Calculated properties

At the r²SCAN+rVV10 level, Eu2YbN2 (P-3m1) shows a magnetisation μ0M of 1.65 T and a spin polarisation P(EF) of 87 %.

At the r²SCAN+rVV10 level, La3NTe3 (P2_1/c) shows a volume of 32.2 Å3/atom.